We ran HSE on O vacancy near the amorphous Al2O3/amorphous InGaZn4O7 interface (distance to interface 1 = 6.4 Å, in a-InGaZn4O7, nearest neighbors 1 × Ga, 1 × In, 2 × Zn) (remark: one site in one model; a metastable level; the glass itself may hold the carrier; this method missed its lab check; includes rebonding) and found that its vertical trap level ET − EV(a-InGaZn4O7) for charge +1 → 0 is 2.76 eV, its Franck-Condon relaxation energy in charge state 0 after the vertical transition from +1 is 0.96 eV, its vertical trap level ET − EV(a-InGaZn4O7) for charge 0 → +1 is 0.72 eV, its Franck-Condon relaxation energy in charge state +1 after the vertical transition from 0 is 1.07 eV and its total mass-weighted displacement, +1/0 is 6.1 amu^½ Å.